Computed values

self-trapped holes (a peroxide at charge +2) in amorphous InGaZnO4 (cooled at 3 K/ps), on atoms within a few Å of an O site at the top of the valence band, originally bonded to Ga at 1.86 Å, Zn at 2.01 Å, Ga at 2.08 Å, Zn at 2.16 Å | r2SCAN (remark: a learned potential made the glass; not checked against measurements, and a related check on crystals missed; a single hole may be bound too weakly; one site in one model; includes a lasting rearrangement of the glass; the holes would rather be in the valence band) | effective electron correlation energy (U): -0.02 eV